DFT results

[DFT-LDA] NiCu₄ in I4/mmm: N(E) within ~0.4 eV of E_F = 0.626 states/eV per atom
[TM] La₂IrAu₃Al₄ in P4̄m2, neutral Ir antisite on the La site, 30-atom cell: N(E) within ~0.4 eV of E_F = 0.557 states/eV per atom
[HSE06 hybrid DFT] V₃RuRh₄ in Amm2, neutral vanadium vacancy (site 1 of 3), 32-atom cell: N(E) within ~0.4 eV of E_F = 0.510 states/eV per atom, electron spin polarization in an energy window around E_F = 18.04 %, M_tot per cell = 12.26 Bohr magnetons, largest on-site spin moment = 1.937 Bohr magnetons
[r2SCAN meta-GGA] MgSc2Pd3 in P4/mmm: N(E) within ~0.4 eV of E_F = 0.526 states/eV per atom
[DFT-LDA] Pd₂AgTe₄ in I4₁/amd: N(E) within ~0.4 eV of E_F = 0.574 states/eV per atom
[r2SCAN meta-GGA] LiPdH in P4/mmm, neutral Li vacancy, 48-atom cell: N(E) within ~0.4 eV of E_F = 0.126 states/eV per atom
[r2SCAN meta-GGA] Heusler MnFe₂Al in Fm3̄m, Co replacing Mn, 1 in 8 (remark: not the ground state): N(E) within ~0.4 eV of E_F = 0.927 states/eV per atom, electron spin polarization in an energy window around E_F = -49.41 %, M_tot per cell = 61.35 Bohr magnetons, largest on-site spin moment = 2.814 Bohr magnetons
[DFT (PBEsol)] LuPtSn in P31m, neutral Pt antisite on the Sn site, 27-atom cell: N(E) within ~0.4 eV of E_F = 0.453 states/eV per atom
[DFT (PBEsol)] Cr₅B₂Ge in I4/mcm, neutral interstitial C atom, 32-atom cell: N(E) within ~0.4 eV of E_F = 0.981 states/eV per atom
[HSE03] AlB2-type ZrB₂, Ir replacing Zr, 1 in 8: N(E) within ~0.4 eV of E_F = 0.200 states/eV per atom
[DFT (PBEsol)] ZrCu9Zn2 in C2/m, neutral Zn-on-Cu antisite (site 3 of 3), 36-atom cell: N(E) within ~0.4 eV of E_F = 0.471 states/eV per atom
[MVS] Si4CGe3 in Pmm2, P substituting for Si (site 8 of 8), 12.5% P: N(E) within ~0.4 eV of E_F = 0.083 states/eV per atom